First-principles data

Crystal	Symmetry	System	Method	Remark	Result
orthorhombic Cu₇Pd₂Sn₃	Imm2, #44	lattice fixed to that of Ni₂Cu₇Sn₃	hybrid DFT (HSE06)	-	calculated band gap 0.0 eV
tetragonal Hf₈Pt	I4/mmm, #139	-	DFT (r2SCAN)	-	density of states within about 0.2 eV of the Fermi level 1.301 states/eV per atom
monoclinic HfS₈Ti₃	C2/m, #12	-	GFN1-xTB (tight binding)	-	lowest optical phonon at the zone centre (negative if imaginary) 87.67 cm⁻¹
tetragonal BaNO₂Ta	P4/mmm, #123	-	DFT (PBEsol)	-	elastic constant C33 444.7 GPa; elastic constant C44 121.6 GPa; Poisson's ratio (Hill average) 0.232; longitudinal speed of sound in a polycrystal 6.554 km/s; transverse speed of sound in a polycrystal 3.871 km/s; elastic Debye temperature 534.4 K
tetragonal BaO₁₂Sr₃Zr₄	P4̄2m, #111	+0.5% biaxial strain parallel to (001)	DFT (r2SCAN)	doubtful	hole mass (harmonic mean over directions) 2.800 m_e
Hf2FeCo6	C2/m	-	DFT (PBEsol)	-	volume 12 Å³/atom
monoclinic As₂Ga₅P₃	C2, #5	under biaxial strain of -3% in the (010) plane, other dimensions fixed	rSCAN	-	hole mass (harmonic mean over directions) 0.211 m_e
orthorhombic C₂Cl₂FNS	P2₁2₁2₁, #19	+3.6% biaxial strain parallel to (001)	DFT-LDA	doubtful: the differences between the cells may be largely numerical noise or rounding	electron effective mass 3.28 m_e
orthorhombic AgAl₄NiPt₂	Pmmm, #47	-	MACE-MPA-0 (machine-learned potential)	doubtful: it relaxed to a cell whose proportions differ from the given one's by over 8%	shear modulus (Hill average) 40.88 GPa; Young's modulus (Hill average) 113.0 GPa; Poisson's ratio (Hill average) 0.382; longitudinal speed of sound in a polycrystal 4.706 km/s; transverse speed of sound in a polycrystal 2.059 km/s; elastic Debye temperature 285.1 K
Ca4NiPd3Zn2	C2	-	DFT (r2SCAN)	-	bulk modulus 68 GPa
tetragonal AgFe₃Ti₈	P4/mmm, #123	-	hybrid DFT (HSE06)	-	density of states within about 0.4 eV of the Fermi level 0.584 states/eV per atom
Cu2InSn	Pmc21	-	rVV10	doubtful: it includes the strain energy of another functional's geometry	energy relative to the Pmmn structure 38.19 meV/atom
orthorhombic Hf₃Si₄Ta₄Ti	Amm2, #38	-1% biaxial strain parallel to (001)	r²SCAN-L	-	density of states within about 0.4 eV of the Fermi level 0.526 states/eV per atom
FeMgSe	P-3m1	-	r²SCAN+D3(BJ)	-	formation energy -0.3 eV/atom
orthorhombic Ag₃NbSe₂Te₂	Fmm2, #42	-	PBEsol+DMFT	-	largest lasting moment of a d shell in the paramagnet 0.000 μB; largest instantaneous moment of a d shell 1.701 μB
MnCo3	P63/mmc	-	AM05	-	calculated band gap 0.0 eV